* vacancy-compensated Sr-doped Pca2₁ Hf<sub>0.5</sub>Zr<sub>0.5</sub>O<sub>2</sub>, Sr on 3.12% of cation sites and vacancies on 1.56% of O sites, ε = +1% (biaxial), (111) film, Zr<sub>16</sub>Hf<sub>15</sub>SrO<sub>63</sub> SQS supercell, uniform P reversal along the tetragonal-mediated path: DFT-PBEsol (remark: not checked against measurements) switching barrier 45.2 meV per formula unit, energy of the reversed state relative to the start, with the dopants left in place 21.1 meV per formula unit, spontaneous polarization (half the charge switched along c) 47.0 μC/cm²
* polar Pca2₁ Hf<sub>0.5</sub>Zr<sub>0.5</sub>O<sub>2</sub> with cation-site Ta and anion-site N fractions of 12.5% and 6.25% respectively, stress-free, one Hf<sub>14</sub>Zr<sub>14</sub>Ta<sub>4</sub>O<sub>60</sub>N<sub>4</sub> SQS, homogeneous ferroelectric reversal, oxygen shifting across the cation planes via the Pbcm phase: DFT (LDA) (remark: not checked against measurements) switching barrier 138.1 meV per formula unit, energy of the reversed state relative to the start, with the dopants left in place 4.8 meV per formula unit, spontaneous polarization (half the charge switched along c) 66.6 μC/cm²
* polar orthorhombic (Pca21) ZrO2 with Ce on 12.5% of the cation sites, (111) film at 0% biaxial strain, one quasi-random Zr28Ce4O64 cell, lowest unconstrained path found for polarization reversal in 32 formula units: DFT (LDA) (remark: not checked against measurements) switching barrier 13.2 meV per formula unit
* wurtzite GaN with Ca on 8.33% of the cation sites and Si on 8.33% of the cation sites, (0001) film at +2% biaxial strain, one quasi-random Ga40Ca4Si4N48 cell, lowest unconstrained path found for polarization reversal in 48 formula units: DFT (LDA) (remark: not checked against measurements) switching barrier 86.6 meV per formula unit
* polar orthorhombic (Pca21) ZrO2 with Zn on 3.12% of the cation sites and W on 3.12% of the cation sites, stress-free, one quasi-random Zr30ZnWO64 cell, uniform polarization reversal with the polar and spacer layers swapping roles: DFT-r2SCAN (remark: not checked against measurements; another path to the same state is lower) switching barrier 55.7 meV per formula unit
* S-substituted polar orthorhombic HfO<sub>2</sub> (Pca2_1) with S on 1.56% of the anion sites, Hf<sub>32</sub>O<sub>63</sub>S cell relaxed to zero stress, P reversal in 32 f.u., lowest-energy path obtained with no constraints imposed: DFT-PBEsol (remark: not checked against measurements) switching barrier 44.5 meV per formula unit
* vacancy-compensated Gd-doped Pca2₁ Hf<sub>0.5</sub>Zr<sub>0.5</sub>O<sub>2</sub>, Gd on 12.5% of cation sites and vacancies on 3.12% of O sites, (001)-oriented film at +2% epitaxial strain, biaxial, one Hf<sub>14</sub>Zr<sub>14</sub>Gd<sub>4</sub>O<sub>62</sub> special quasirandom structure, uniform switching in which polar layers become spacers and vice versa: HSE06 on r2SCAN+rVV10 geometries (remark: not checked against measurements) switching barrier 30.9 meV per formula unit
* Zn/Hf co-substituted wurtzite AlN with cation-site fractions of 16.7% Zn and 16.7% Hf, (0001)-oriented film at -3% epitaxial strain, biaxial, one Al<sub>32</sub>Zn<sub>8</sub>Hf<sub>8</sub>N<sub>48</sub> special quasirandom structure, uniform switching through the hexagonal layered (h-BN-type) phase: DFT-r2SCAN (remark: not checked against measurements) switching barrier 517.3 meV per formula unit, energy of the reversed state relative to the start, with the dopants left in place -8.0 meV per formula unit, spontaneous polarization (half the charge switched along c) 136.9 μC/cm²